DFT results

Within r²SCAN, SnCuTb₃S₇ (space group P6₃, no. 173) is found to have a dominant Raman mode frequency of 348 cm⁻¹, an area % of the strongest Raman peak of 51, an absolute Raman scattering efficiency of the strongest line of 3300 ×10⁻⁹ per cm per sr, a Raman efficiency (total) of 6400 ×10⁻⁹ per cm per sr and an average high-frequency dielectric constant ε∞ of 7.13.
HfSrF₆ (space group Cmme, no. 67) was studied in r²SCAN (remark: has imaginary modes), where its static relative permittivity equals 10.1.
Ba2SiP2 (space group P21/c) was studied in r²SCAN+SOC (remark: The undoped crystal's own electrons and holes change the coefficient by 10 μV/K or more up to 10¹⁸ per cm³ at 600 K and up to 10¹⁹ at 900 K, and the second set's often at heavier doping and lower temperature too. Those values, of which some even have their sign reversed, hang on the gap, and on giving electrons and holes the same relaxation time. r2SCAN usually makes a gap too narrow. HSE06 gives these bands a gap of 0.80 eV), where its intrinsic S(300 K) along the σ_max axis equals -454 μV K⁻¹, its intrinsic S(600 K) along the σ_max axis equals -288 μV K⁻¹, its intrinsic S(900 K) along the σ_max axis equals -224 μV K⁻¹, its Seebeck coefficient α without doping (second most conductive axis, T = 300 K) equals 150 μV K⁻¹, its Seebeck coefficient α without doping (second most conductive axis, T = 600 K) equals 76 μV K⁻¹ and its Seebeck coefficient α without doping (second most conductive axis, T = 900 K) equals -320 μV K⁻¹.
double perovskite TaLa₂NaO₆ was studied in r²SCAN, where its energy above the hull (EAH) equals 0.0 meV/atom, its cohesive energy per atom equals 6.75 eV per atom, its volumetric mass density equals 6.91 g/cm3 and its energy of formation including the spin-orbit interaction equals -3.351 eV per atom.
Within r²SCAN+rVV10 and r²SCAN, CdS (cadmium(II) sulfide) (space group P6₃mc, no. 186) (remark: signs depend on the cell's orientation) is found to have a piezoelectric stress coefficient e15 of -0.21 C m⁻², a piezoelectric stress coefficient e31 of -0.23 C m⁻² and a piezoelectric stress coefficient e33 of 0.45 C m⁻².
Within r²SCAN+U, Ba₂VO₉P₂ (space group C2/c, no. 15) is found to have a one-dimensional r.m.s. amplitude of vibration of barium atoms at 298 K of 0.098 angstrom, a one-dimensional r.m.s. amplitude of vibration of vanadium atoms at 298 K of 0.082 angstrom, a one-dimensional r.m.s. amplitude of vibration of phosphorus atoms at 298 K of 0.081 angstrom and a one-dimensional r.m.s. amplitude of vibration of oxygen atoms at 298 K of 0.112 angstrom.
HfAuGa (space group P-6m2) was studied in HSE06+SOC, where its equilibrium electron-hole pair density of the undoped crystal at room temperature equals 9.1e+20 per cm³, its equilibrium electron-hole pair density of the undoped crystal at 600 K equals 9.4e+20 per cm³ and its equilibrium electron-hole pair density of the undoped crystal at 900 K equals 1e+21 per cm³.
Mg2Si2As3P (space group C2) was studied in r²SCAN, where its clamped-ion dielectric permittivity ε(∞) equals 8.46, its ionic dielectric constant equals 2.21, its n equals 2.91, its Δn equals 0.070, its normal-incidence reflectivity from ε∞ equals 0.238 and its electronic part of the polarisability (αel) equals 30.9 Å³ per formula unit.
Ba3In2P4 (space group C2/c) was studied in r²SCAN+rVV10 and r²SCAN, where its position of the strongest infrared absorption band equals 226 cm⁻¹, its band strength A of the most intense IR absorption equals 1208 km/mol, its infrared intensity sum equals 4788 km/mol and its highest infrared-active longitudinal optical mode frequency equals 331 cm⁻¹.
Within r²SCAN and r²SCAN+rVV10, ZnIn₂Te₄ (zinc indium telluride) (space group I4̄2m, no. 121) is found to have a highest infrared-active longitudinal optical mode frequency of 196 cm⁻¹.
Within r²SCAN and HSE06, melanothallite (Cu₂OCl₂) is found to have a highest infrared-active longitudinal optical mode frequency of 585 cm⁻¹.
Within HSE06+SOC, valence-band holes in SnSrTe₂ (space group P4/mmm, no. 123) is found to have a thermoelectric power (TEP) at room temperature with doping of 1e+18 per cubic centimetre of 240 μV K⁻¹, a thermoelectric power (TEP) at room temperature with doping of 1e+19 per cubic centimetre of 99 μV K⁻¹ and a thermoelectric power (TEP) at room temperature with doping of 1e+20 per cubic centimetre of 80 μV K⁻¹.